First-principles data

formula  space group  system  functional  remark  result
homogeneous gas-phase protolytic reaction between TaCl$_2$F$_3$ and HCl producing TaCl$_3$F$_2$ and HF  -  -  ωB97M-V//ωB97X-D3(BJ)  -  transmission coefficient κ (Eckart tunneling, highest TS, 100 °C) 1; transmission coefficient κ (Eckart tunneling, highest TS, 200 °C) 1; transmission coefficient κ (Eckart tunneling, highest TS, 300 °C) 1; transmission coefficient κ (Eckart tunneling, highest TS, 400 °C) 1
gas-phase dissociative electron attachment e⁻ + SbMe2(NEt2) → SbMe2⁻ + NEt2  -  -  CCSD(T)//ωB97X-D3(BJ)  not checked against measurements  minimum energy thermochemically required for the reaction at 0 K 1.37 eV
wurtzite gallium nitride  P6$_3$mc, #186  Ga vacancy defect neighboring Mg incorporated on the Ga sublattice, spin-polarized, total moment 1 μB at charge state +1 and 0 μB at charge state 0  HISS  such values missed their lab check  photon energy of vertical emission on electron capture at charge +1, if radiative 1.79 eV; vertical photoionization energy for electron emission from charge state 0 3.28 eV; vertical optical emission energy, defect to valence band, charge 0 before capture 0.78 eV; vertical photoionisation energy for hole release from charge state +1 2.27 eV
wurtzite AlN  P63mc  Be on Al's site next to Ti on Al's site, charge 0, atom: N with 1 Ti at 1.88 Å, 2 Al at 1.89 Å and 1 Be at 1.93 Å, 1.9 Å from the defect  DFT-r2SCAN  -  ground-state Bader charge of N -2.05 e; Bader charge difference Δq of N (defective minus pristine crystal) 0.35 e
α-quartz SiO2(10-10) with 7.6 vicinal silanols per nm²  -  etch step (*O)2Si(OH)2 + H2O(g) → (*O)Si(OH)3 + *OH (H2O breaking the Si-O back bond, with a neighbouring group of the surface as the proton's relay; once the site has reacted with 1 H2O), 1.31 nm² cell  HSE06-D3(BJ)//r²SCAN+rVV10  -  calculated initial thin-slab band gap including surface states 7.45 eV; vacuum-referenced highest occupied eigenvalue of the slab prior to the step -9.45 eV; vacuum-referenced lowest unoccupied eigenvalue of the slab prior to the step -2.00 eV; calculated E$_{gap}$ (thin slab, incl. surface states, TS) 7.11 eV; calculated post-reaction thin-slab bandgap (products adsorbed, surface states included) 7.13 eV
Al$_2$SeTe$_2$ monolayer, α-In$_2$Se$_3$ structure, selenium-aluminum-tellurium-aluminum-tellurium from the bottom  -  polar AbBaC stacking held at the lattice of the polar form, whose tetrahedral metal is at the bottom  DFT (LDA)  not checked against measurements; rough, as the gap is nearly or fully closed; the gap closes away from the polar form, so it's sensitive to the k-mesh  E − E$_{polar}$ -6.10 meV per 5-atom cell
GaAs:Hg (F-43m, N_Hg = 3.4×10²⁰ cm⁻³, 1.56% of Ga sites)  -  regularly spaced neutral dopants, constrained to the pristine r2SCAN cell, no SO coupling  LAK on r²SCAN geometries  not checked against measurements  E$_{VBM}$ − E$_F$ (pristine host, rigid bands, equal hole concentration) 0.141 eV; D(E$_F$) for rigid bands of the pure host at matched hole density 3.7e+21 per eV per cm³
free-standing fluorite (Fm-3m) CeO$_2$(100) slab with 6 cation layers  -  O → NH substitution, 1 per 29 Å² on each side  HSE06 on r²SCAN+rVV10 geometries  this method missed its lab check; sensitive to the arrangement of H; the k-mesh can miss a band edge  ionization energy from the bulk VBM averaged over both surfaces 7.63 eV
adsorbate-free Rh(111) surface  -  ordered monolayer of the sulfonic acid C18H38O3S (R-SO3H → RSO3* + ½ H2, R = octadecyl), 4.02 × 10¹⁴ molecules/cm², 1 per cell  rev-vdW-DF2  not checked against measurements  average reaction energy per adsorbate (uncoated surface and gas as reference, negative = favourable) -2.60 eV; energy change per unit area on reaction of the gas with the uncoated surface (negative if energy is released) -10.4 eV/nm²; substrate work function before coating 5.47 eV
initially bare Al(111), then modified (added H: 4.8 per nm²)  -  recoil ejection of AlH from the surface, kick along the outward normal to the group AlH as a whole, which has 3 Al-Al and 2 Al-H bonds to the surface and whose Al lies 1.49 Å below the highest atom, 0.83 nm² cell at 0 K, one trajectory after a recoil of 1.689 eV, the departing fragment being the kicked atoms with any ligands that hung on them, less any that have broken away  r²SCAN molecular dynamics  -  fragment magnetic moment from atomic-sphere integration, t = 16.19 fs 0.00 μ_B; fragment magnetic moment from atomic-sphere integration, t = 40.39 fs 0.00 μ_B; fragment magnetic moment from atomic-sphere integration, t = 79.67 fs 0.00 μ_B; fragment magnetic moment from atomic-sphere integration, t = 148.91 fs 0.00 μ_B
zinc-blende ZnS  -  Zn vacancy defect neighboring Ag incorporated on the Zn sublattice, lowest formation energy configuration for each q  DD-r²SCAN  not checked against measurements  transition level ε(1−/2−) measured from the VBM 1.59 eV; pressure coefficient of ε(-1/-2) − E$_V$ -16 meV/GPa; shift per unit pressure of the (-1/-2) trap depth measured from the conduction band edge, E$_C$ − E$_T$ 78 meV/GPa
GaF$_3$(01$\bar{1}$2) + 1 GaF$_3$ unit  -  reaction Ga* + F* + CH3OH(g) → Ga(OCH3)* + HF(g) at the added Ga atom (originally bonded to 6 F), periodic surface cell, 2.01 nm² in area  r²SCAN+rVV10  not checked against measurements; a state may be metastable  reaction energy of the ligand uptake step -0.40 eV